With N12, we obtain for L10 CoNi a density of states within about 0.4 eV of the Fermi energy of 1.239 states/eV per atom, a DOS spin polarization near EF of -69.16 % and a maximum spin magnetic moment on a single atom of 1.592 μB. In the lab, CoNi (Fm-3m) shows an ordered moment of 1.8 μB (for Co, neutron diffraction). With DFT-r2SCAN, we obtain for a neutral Ag vacancy in AgCu7 (space group Cmmm) (32-atom cell) a density of states within about 0.4 eV of the Fermi energy of 0.290 states/eV per atom.